[r²SCAN+U] Fischer's salt (CoK3N6O12): C11 = 60.4 GPa, C12 = 10.1 GPa, C44 = 10.9 GPa
[DFT (r2SCAN)] KP2S7Sm (P2_1/c): C44 = 15.3 GPa, C55 = 12.7 GPa, C66 = 6.7 GPa, C15 = -1.3 GPa, C25 = 2.0 GPa, C35 = -0.1 GPa